DFT results

| crystal | symmetry | theory | energy above hull [meV/atom] | cohesive energy [eV/atom] | density [g/cm³] | formation energy with spin-orbit coupling [eV/atom] |
|---|---|---|---|---|---|---|
| monoclinic Hg2PdF8 | No. 12 | r²SCAN | 5 | 2.65 | 7.20 | -1.544 |